DFT results

hydroxylated monoclinic HfO2(-111), with 2.3 terminal OH and 2.3 bridging OH per nm², surface Hf atom (bonded to 7 O; 2.2 Å below the surface's top heavy atom; one of 3 alike) by PBEsol ΔSCF on r²SCAN+rVV10 geometries (remark: its lab check passed, but had no case like this; less sure for a transition metal in a compound) => Hf 4f7/2 relative binding energy (substrate line set to zero) 0.25 eV
low-cristobalite SiO2 (101) facet terminated by single silanols at 4.9/nm², Hf atom (in HfI3; bonded to 3 I, and to 2 O of the surface) of the adsorbed product of the step O-H* + HfI4 → O-HfI3* + HI, coverage 0.61 per nm² by r²SCAN ΔSCF on r²SCAN+rVV10 geometries (remark: not checked against measurements; the product may have lower forms; less sure for a transition metal in a compound) => XPS chemical shift of Hf 4f7/2 vs. Hf bonded to 4 I in HfI4(g) -0.44 eV, Hf 4f7/2 initial-state shift vs. Hf bound to 4 I in HfI4(g) -0.16 eV, screening term in ΔEB(Hf 4f7/2) relative to Hf bound to 4 I in HfI4(g) -0.28 eV